We ran LAK with a full core hole on r2SCAN geometries on an O atom (neighbours Ga at 1.85 Å (which has 4 O), Ga at 1.93 Å (5 O), Ga at 1.93 Å (5 O); 3.09 Å from the defect) at an O vacancy (charge 0; the missing O was bonded to 3 Ga; nearest metals Ga at 1.6 Å, Ga at 1.7 Å, Ga at 2.3 Å, Ga at 2.9 Å and Ga at 3.1 Å) in amorphous In-Ga-O with In:Ga = 1:2 (1 eV broadening, energy scale calibrated to ZnO's measured peak) (remark: such values missed their lab check; a learned potential made the glass) and found that its O K-edge absorption onset at a cross section of 0.25 Mb is 532.26 eV, its O K-edge XAS intensity-weighted average energy (IWAE, 528–548 eV) is 539.03 eV, its energy position of peak 1 of 3 in the O K-edge X-ray absorption near-edge structure is 534.8 eV, its E_peak (O K-edge XAS, 2nd of 3 peaks) is 541.6 eV and its O K-edge absorption peak energy (3rd of 3 peaks) is 545.6 eV. When an O atom (neighbours Ga at 1.84 Å (which has 4 O), Zn at 1.88 Å (4 O), Ga at 1.93 Å (5 O)) in amorphous In-Ga-Zn oxide (In:Ga:Zn = 1:4:1) (defect-free, quenched sample 4, 1 eV broadening, energy scale calibrated to ZnO's measured peak) is calculated with r2SCAN with half a core hole (remark: such values missed their lab check; a learned potential made the glass), the O K-edge absorption onset at a cross section of 0.25 Mb is 532.83 eV, the O K-edge XAS intensity-weighted average energy (IWAE, 528–548 eV) is 539.29 eV, the energy position of peak 1 of 4 in the O K-edge X-ray absorption near-edge structure is 535.3 eV, the E_peak (O K-edge XAS, 2nd of 4 peaks) is 537.6 eV, the O K-edge absorption peak energy (3rd of 4 peaks) is 540.6 eV and the O K-edge XANES peak energy (peak 4 of 4) is 546.3 eV. We ran r2SCAN with a full core hole on an O atom (neighbours Zn at 1.98 Å (which has 4 O), In at 2.10 Å (4 O), Zn at 2.11 Å (4 O), In at 2.17 Å (5 O); 2.49 Å from the defect) at an O vacancy (charge +2; the missing O was bonded to 1 In, 1 Ga and 1 Zn; nearest metals Ga at 2.1 Å, In at 2.5 Å, Zn at 2.5 Å, In at 3.3 Å and Ga at 3.4 Å) in InGaZnO4 (amorphous, low density, 4.75 g/cm³) (1 eV broadening, energy scale calibrated to ZnO's measured peak) (remark: such values missed their lab check; a learned potential made the glass) and found that its O K-edge absorption onset at a cross section of 0.25 Mb is 531.66 eV, its O K-edge XAS intensity-weighted average energy (IWAE, 528–548 eV) is 538.43 eV, its energy position of peak 1 of 3 in the O K-edge X-ray absorption near-edge structure is 533.9 eV, its E_peak (O K-edge XAS, 2nd of 3 peaks) is 538.9 eV and its O K-edge absorption peak energy (3rd of 3 peaks) is 543.5 eV. When an O atom (neighbours Ga at 1.84 Å (which has 4 O), Ga at 1.86 Å (4 O), Zn at 2.13 Å (4 O), In at 2.62 Å (6 O)) in amorphous In-Ga-Zn oxide (In:Ga:Zn = 3:2:1) (defect-free, quenched sample 3, 1 eV broadening, energy scale calibrated to ZnO's measured peak) is calculated with r2SCAN with a full core hole (remark: such values missed their lab check; a learned potential made the glass), the O K-edge absorption onset at a cross section of 0.25 Mb is 532.47 eV, the O K-edge XAS intensity-weighted average energy (IWAE, 528–548 eV) is 538.71 eV, the energy position of peak 1 of 3 in the O K-edge X-ray absorption near-edge structure is 533.7 eV, the E_peak (O K-edge XAS, 2nd of 3 peaks) is 536.4 eV and the O K-edge absorption peak energy (3rd of 3 peaks) is 546.1 eV.